First-principles data

Calculations on a surface Rh atom (bonded to 9 Rh, and to I of the adsorbate; level with the adsorbate-free surface's top heavy atom; one of 6 alike) beside reacted SiH2I2 (split into SiH (on Rh), H (on Rh) and 2 × I (on Rh)) on clean Rh(111) surface (coverage = 1.01/nm2) with r2SCAN on r2SCAN+rVV10 geometries (remark: other products may be lower) yield a net Bader charge of the rhodium atom in the ground state of -0.03 e, an atoms-in-molecules (AIM) charge on Rh with the core vacancy present and its charge counted of -0.14 e and a spread of initial-state Rh 3d5/2 binding-energy shifts over like sites (maximum minus minimum) of 0.08 eV. With LAK on r2SCAN geometries, we obtain for an In atom (with a share of the trapped electrons; neighbours O at 2.14, 2.17, 2.34 and 2.45 Å; nearest metal Zn at 2.62 Å; 1.8 Å from the defect) at an O vacancy (charge 0; the missing O was bonded to 2 In and 2 Zn; nearest metals Zn at 1.7 Å, In at 1.8 Å, In at 2.5 Å, Zn at 2.6 Å and Zn at 3.5 Å) in a-InGaZnO (In:Ga:Zn = 1:1:2) (remark: such values missed their lab check, which had only other elements; a learned potential made the glass) a C_Q (e²qQ/h) of ¹¹⁵In of -363 MHz and a quadrupolar asymmetry of 0.69.